- BaSrAg2Sn12 [I4/mmm]: TM (remark: doubtful: it includes the strain energy of another functional's geometry) excess enthalpy over a mechanical mixture of P4/mmm BaAgSn6 and P4/mmm SrAgSn6 0.296 meV/atom